First-principles data

| compound | case | theory | remark | initial-state O 1s core-level shift (CLS) from the mean O binding energy in the defect-free film [eV] | initial-state chemical shift of the O 1s XPS binding energy from the same atom's defect-free value [eV] |
|---|---|---|---|---|---|
| low-density a-InGaZnO4 (ρ = 5.24 g/cm³) | O atom (bonded to 2 In and 2 Zn; 3.37 Å from the defect) at an O vacancy holding two H (charge +2; as one H on metal and a hydroxyl; the missing O was bonded to 1 In, 1 Ga and 1 Zn; nearest metals Ga at 1.6 Å, Zn at 2.0 Å, Zn at 3.0 Å, In at 3.0 Å and In at 3.6 Å) | r²SCAN | not checked against measurements; a learned potential made the glass; without the cell's charged background, about 0.2 eV higher per unit of positive charge; with the core hole its sign may differ | -0.28 | 0.04 |